Calculated properties

Formula  System  Theory  Remark  Energy of removal at the most favourable site found, using surface ligands where any are needed [eV]
initially clean TiN(100) after adsorption of 5.6 Br atoms per nm²  removal of one surface atom as TiBr4(g), periodic surface cell, 0.71 nm² in area  r2SCAN+rVV10  not checked against measurements; an upper bound  5.50